Zn in place of Ga or In at the interface of In0.25Ga0.75N on GaN(0001), 2.85×10¹⁴ per cm² / r2SCAN / E_rel (Ga site, GaN interior, main interface site = 0): 0.09 eV / energy on the Ga site in the fifth atomic layer of GaN relative to the main interface site: 0.09 eV / energy to move the dopant from the main interface site to the Ga site in the third atomic layer of GaN: 0.07 eV / ΔE vs. main interface site (Ga site, GaN atomic layer 1): 0.02 eV / energy for In-site substitution in the second In0.25Ga0.75N atomic layer with respect to the main interfacial site: 0.03 eV / energy for Ga-site substitution in the second In0.25Ga0.75N atomic layer with respect to the main interfacial site: 0.00 eV
P4/mmm TiAl(110) on Pbam PbZrO3(100) / r2SCAN+rVV10 (remark: this method failed a lab check: work of separation) / interface separation energy: 1.25 J/m^2
Sr0.5Pb0.5ZrO3/La0.5Bi0.5Sc0.25Lu0.75O3 on PbHfO3(001) / a dielectric-dependent hybrid with spin–orbit coupling / valence band step from La0.5Bi0.5Sc0.25Lu0.75O3 to Sr0.5Pb0.5ZrO3: 0.179 eV / computed E_g(Sr0.5Pb0.5ZrO3): 4.290 eV / computed E_g(La0.5Bi0.5Sc0.25Lu0.75O3): 3.947 eV
GaAs/In0.1875Al0.375Ga0.4375As on GaAs(001) / HSE06 with spin–orbit coupling / conduction band step from GaAs to In0.1875Al0.375Ga0.4375As: 0.160 eV / valence band step from In0.1875Al0.375Ga0.4375As to GaAs: 0.136 eV / computed E_g(GaAs): 1.304 eV / computed E_g(In0.1875Al0.375Ga0.4375As): 1.600 eV
a-Si0.9Ta0.1O1.25N0.53 on top of 4H-SiC / r2SCAN (remark: a learned potential made the glass) / mass density of the insulator: 3.017 g/cm^3 / electronic contribution to the insulator's dielectric constant: 2.772
α-Al (111) deposited on rhombohedral Bi2Se3 (0001) / r2SCAN+rVV10 with HSE06 band edges (remark: this method failed a lab check: a barrier's change between two metals on one substrate) / p-type Schottky barrier: 1.20 eV
film of rhombohedral AlF3 (11-20) on hexagonal Ru (10-10) / r2SCAN+rVV10 (remark: this method missed its lab check) / bulk static dielectric constant of the film material along the film normal: 4.74 / bulk ε_∞ of the film material along the surface normal: 1.98
TaPd2/AlN (10-10) interface / r2SCAN / areal energy density of the interface: 2.52 J/m^2
film of tetragonal MnPd (101) on orthorhombic AlInN2 (010) [wurtzite (10-10)] / r2SCAN+rVV10 / shortest interfacial contact distance: 2.00 Å / interface dipole: 0.39 eV
CuGa2/GaSb (110) interface / r2SCAN / areal energy density of the interface: 0.70 J/m^2
monolayer InSe supported on Pd (111) / r2SCAN+rVV10 with HSE06 band edges (remark: this method failed a lab check: a barrier's change between two contacts, against spectra) / n-type Schottky barrier: 0.66 eV / p-type Schottky barrier: 1.752 eV
film of tetragonal MoSi2 (001) on rhombohedral MgPdF6 (01-12) / r2SCAN+rVV10 (remark: this method failed a lab check: work of separation) / interface separation energy: 3.61 J/m^2